Simulation summary

the bcc Mo(110) / fcc Ir(111) junction (the lowest in energy of 3 small samples, listed from the bottom up, matched at 14:15 surface cells, strained by up to 1.1%, each crystal's close-packed rows turned from the last one's by 11°, with about 50% of the atoms exchanged at random between the two interfacial planes) was studied in r²SCAN (remark: the mixing is imposed, and needn't be stable), where its bottom Mo net Bader charge per unit interface area equals 13.0 e/nm² and its net Bader charge of the upper Ir normalised to interface area equals -13.0 e/nm².